triclinic RuSi4P4 (P1) (at 300 K) was studied in r2SCAN meta-GGA, where its frequency below which heat is carried in 100 nm grains (50%) equals 127 cm-1 and its frequency below which heat is carried in 100 nm grains (90%) equals 219 cm-1.
rhombohedral FeNi2AsO6 (R3) (at 600 K) was studied in r2SCAN+U, where its frequency below which heat is carried in 100 nm grains (50%) equals 108 cm-1 and its frequency below which heat is carried in 100 nm grains (90%) equals 224 cm-1.
monoclinic TiPtSr2O6 (P2_1/c) (at 300 K) was studied in r2SCAN meta-GGA, where its frequency below which heat is carried in 100 nm grains (50%) equals 86 cm-1 and its frequency below which heat is carried in 100 nm grains (90%) equals 281 cm-1.
Within r2SCAN meta-GGA, EuCoOS (P63mc) (at 300 K) is found to have a frequency below which heat is carried in 100 nm grains (50%) of 82 cm-1 and a frequency below which heat is carried in 100 nm grains (90%) of 132 cm-1.